First-principles data

Ca2FeAlO5 (tetracalcium aluminoferrite) (Ima2)
functional: r2SCAN+U
electron band mass: 26.00 m₀

MgZnIn (P63/mmc)
functional: r2SCAN
mean Mg Bader volume: 7.3 Å^3
mean Zn Bader volume: 22.2 Å^3
mean In Bader volume: 30.8 Å^3

K3TiOF5 (Cm)
functional: r2SCAN+SOC
hole-band spin splitting: 8 meV
spin splitting of the conduction band: 0.00 meV

Na5Tm4Si4O16F (I-4)
functional: r2SCAN
modulus of rigidity: 59.7 GPa
modulus of elasticity: 154 GPa
Poisson coefficient: 0.29
density: 5.62 g/cm^3
bulk modulus: 125 GPa
elastic anisotropy index Aᵁ: 0.15

Ba2Si (Pnma)
functional: r2SCAN
hole effective mass along [010]: 0.21 m₀
hole effective mass along [100]: 1.1 m₀
effective hole mass along the crystallographic c axis: 1.2 m₀

MnPtZn (Imm2)
functional: r2SCAN
zz component of the Mn electric-field-gradient tensor in its principal axis system: 1.62 ×10²¹ V/m²
Mn quadrupolar asymmetry parameter ηQ: 0.28
magnitude of the Mn quadrupole coupling constant: 12.9 MHz
Mn NQR frequency ν_NQR (highest line): 3.82 MHz
zz component of the Zn electric-field-gradient tensor in its principal axis system: 2.81 ×10²¹ V/m²
Zn quadrupolar asymmetry parameter ηQ: 0.63

YAu2 (I4/mmm)
functional: r2SCAN
mean Y Bader volume: 14.2 Å^3
mean Au Bader volume: 24.2 Å^3

Cs4CaU3O12 (Im-3m)
functional: r2SCAN
energy offset between the first and second valence bands: 0.00 eV

TiCoPtCu (Pmmm)
functional: r2SCAN
average QTAIM charge of Ti: 1.51 e
average QTAIM charge of Co: -0.21 e
average QTAIM charge of Pt: -1.23 e
average QTAIM charge of Cu: -0.07 e

Pd5ZnSi (P4/mmm)
functional: r2SCAN
enthalpy of formation: -0.51 eV/atom

C18H24CuN2O16S2 (P-1)
functional: r2SCAN+rVV10
spontaneous magnetization: 0.020 T

BaSbI (Cmcm)
functional: r2SCAN+rVV10
T_vis of a 10 nm film: 85 %
hyperbolic bandwidth: 1.89 eV
interband ε2 averaged over 800–2500 nm: 4.6